DFT results

We ran DFT (PBEsol) on the (001) face of hafnium titanate (space group P2$_{1}$, monoclinic) (film 10.2 angstroms in thickness) (remark: doubtful) and found that its calculated E$_{gap}$ is 2.45 eV. Experimentally, HfTiO4 (orthorhombic, Pbcn) has an optical gap of 3.42 eV (film, as deposited, indirect allowed transition, XPS Hf:Ti 0.48:0.52, optical absorption).